DFT results

* oxygen vacancy (V_O) in amorphous InGaZnO4 quenched at 270 K/ps, 168-atom sample no. 8: HSE06 (relaxed in HSE06) + transition-state theory with r2SCAN prefactors (remark: a learned potential made the glass; not checked against measurements; corrected for the glass's own relaxation) E_a of defect diffusion in charge state +2, 100–400 °C 1.29 eV, log₁₀(D₀ / cm² s⁻¹) for charge state +2, 100–400 °C -1.8